rev-vdW-DF2 predicts that an ordered monolayer of the thiol C12H10S (R-SH → RS* + ½ H2, R = biphenyl-4-yl) on bare Ta(110) substrate (2-molecule cell, 5.21 molecules/nm²) (remark: this kind of calculation missed its lab check; such tilts were far too large) has a mean θ_tilt (tail axis to surface normal) of 12 deg. CCSD(T)//ωB97X-D3(BJ) gives the gas-phase dissociation BMe3(OMe2) → BMe3 + Me2O (remark: not checked against measurements) a bond dissociation energy (BDE) at 0 K of 0.23 eV. r²SCAN gives Y on Zr's site next to interstitial H in monoclinic ZrO2 (space group P21/c) (charge 0, atom: O with 1 H at 0.98 Å, 2 Zr at 2.17 to 2.27 Å, 1 Y at 2.27 Å and 1 O at 2.58 Å, 1.0 Å from the defect) an O Bader charge q (ground state) of -1.38 e and a Bader charge difference Δq of O (defective minus pristine crystal) of -0.08 e. transition-state theory with Eckart tunneling on ωB97M-V//ωB97X-D3(BJ) predicts that the gas-phase insertion CuI + SiF2 → Cu(SiF2I) (remark: this method missed its lab check on rates; in ωB97M-V at 300 °C it's limited by collisions, so only an upper bound; part of the path wasn't followed, so the barrier may be higher; overstated, as the saddle lies below the reactants; may be far slower at low pressure) has a log10(k∞/cm³ molecule⁻¹ s⁻¹) at 100 °C of -9.5, a log10(k∞/cm³ molecule⁻¹ s⁻¹) at 200 °C of -9.5, a log10(k∞/cm³ molecule⁻¹ s⁻¹) at 300 °C of -9.4 and a log10(k∞/cm³ molecule⁻¹ s⁻¹) at 400 °C of -9.4. HSE06 gives Li in an interstitial position adjacent to Zn substituting for Ga in monoclinic gallium oxide (most stable geometry for each charge state) (remark: not checked against measurements) an algebraically smallest eigenvalue of Pij, the elastic dipole tensor, in the 0 charge state (positive if the crystal expands) of 3.9 eV, a middle principal value of the elastic dipole tensor Pij at q = 0 (positive = expands the crystal) of 7.8 eV and a largest principal value of the elastic dipole tensor in charge state 0 (positive for lattice expansion) of 15.0 eV. r2SCAN+rVV10 gives the reaction As-Se + HF → As-F + H-Se of one molecule with one As-Se bond in a-As2Se3 (for one 2.49 Å As–Se bond chosen for its low-energy transition state, attacked As coordinated by 3 Se, leaving Se by 2 As, As–Se–As angle 90°) (remark: not checked against measurements; a learned potential made the glass) an E(pre-reaction complex) − E(empty glass) − E(free molecule) of -0.34 eV. HSE06 on r2SCAN geometries predicts that an O vacancy holding one H (charge 0; as H on metal; the missing O was bonded to 2 In and 2 Ga; nearest metals Ga at 1.9 Å, Ga at 2.1 Å, In at 2.2 Å, In at 2.6 Å and Ga at 3.4 Å) in amorphous In-Ga oxide (In:Ga = 2:1) (remark: not checked against measurements; a learned potential made the glass; the structure isn't a minimum in HSE06; it may ionize in a larger cell; this form is never the stable one in HSE06) has a second-moment width √M2 of the full In, Ga and H ESR hyperfine envelope of 513.3 mT, a root-mean-square width of the entire electron spin resonance spectrum arising from indium, gallium and hydrogen hyperfine interactions (neglecting the nucleus that broadens it most) of 31.7 mT and a spin participation ratio (as a fraction of a cell of about 180 atoms) of 0.033. r²SCAN predicts that tungsten carbide (space group P-6m2) (WC prototype, fully relaxed shear in the (11-20)[0001] slip system) (remark: not checked against measurements) has an engineering shear strain γm corresponding to the stress maximum of 21 %. CCSD(T) with measured sublimation enthalpies gives the reaction Ru(CH2CHCHCH2)(CO)3(g) + 3/8 (CH3)3CNH2(g) → Ru(s) + 11/8 CH2CHCHCH2(g) + 3/8 CH3CCH(g) + 3/2 CO2(g) + 3/8 HCN(g) a reaction enthalpy at 298 K of 1.36 eV. r2SCAN+rVV10 gives (0001)-oriented wurtzite Al0.67Sc0.33N between shorted (110)-oriented molybdenum electrodes (8 cation planes thick, ordered alloy with zigzag chains of the rarer cation, bcc Mo strained to fit the film, abrupt single-domain model, with Sc in place of all the outermost cations at its top interface, polarized away from the top interface, planes counted from the interface that the polarization points away from) (remark: not checked against measurements) an out-of-plane polar cation–anion displacement in cation layer 7 of 0.56 Å and an out-of-plane polar cation–anion displacement in cation layer 8 of 0.59 Å. transition-state theory on HSE06-D3(BJ) on r2SCAN+rVV10 geometries gives one Si atom on a suspended h-BN monolayer with a V_B whose 3 rim atoms are O-substituted (remark: not checked against measurements; bonds of the sheet break open; the atom probably desorbs more easily than it passes; rough, by a factor of ten or more; no tunnelling) a log10 of the hopping rate in 1/s over the barrier through the sheet, from the landing position at 25 °C of -24.4 and a log10 of the hopping rate in 1/s over the barrier through the sheet, from the landing position at 400 °C of -3.9. r²SCAN predicts that an extra Mo atom in FSG dielectric (SiOF) (7% F) (q = 0, cell-to-cell mean) (remark: the glass is a bond-switching model) has a Bader charge of Mo at the transition state of migration of 0.58 e and a strain energy of the glass at the transition state of migration of 2.17 eV. r2SCAN on r2SCAN+rVV10 geometries predicts that a freestanding (-111)-oriented monoclinic Hf0.5Zr0.5O2 (P21/c) thin film with a thickness of 6 cation layers (Hf and Zr in alternate planes, with 2 H2O taken up on each face, doped with 1 Ge for Hf per 44 Å² cell, dopants in the outermost cation layer at the face with the higher vacuum level before doping) (remark: the same calculation in r2SCAN+rVV10 missed its lab check; includes a lasting rearrangement of the host) has a segregation energy of Ge from the film's middle, negative if favorable of -0.658 eV per Ge. r2SCAN+rVV10//rev-vdW-DF2 predicts that SiH3 adsorbed on Si-terminated tetragonal WSi2(112) precovered with 4.0 N(CH3)2 per nm² (slab area 1.24 × 10⁻¹⁴ cm² per cell) (remark: the same calculation in rev-vdW-DF2 missed its lab check on clean surfaces; an adsorbed state may be short-lived) has a change in adsorption energy relative to the clean surface (positive = weaker binding) of 0.41 eV. RPBE//rev-vdW-DF2 predicts that the reaction SiH2F2* → SiHF2* + H* on Si-terminated ZrSi2(021) (axes c < a < b) (remark: DFT didn't follow the whole path; the reactant is unbound in this method, so this means little) has a forward activation barrier from the adsorbed reactant of 0.28 eV. LAK on r2SCAN geometries predicts that an O atom (bonded to 1 In and 2 Zn; 2.99 Å from the defect) at an O vacancy with one H 3.0 Å away (charge -1; as H on metal; the missing O was bonded to 1 In and 3 Zn; the metals nearest to the vacant site are Zn at 1.4 Å, Zn at 1.5 Å, In at 2.1 Å, Zn at 2.5 Å and Zn at 3.2 Å) in amorphous In-Zn oxide (In:Zn = 1:3) (remark: such values missed their lab check; a learned potential made the glass; it may ionize in a larger cell; metals trap two of the electrons, and in HSE06 such forms are almost never as stable as charge +1) has a ¹⁷O quadrupolar coupling constant C_Q of 3.15 MHz.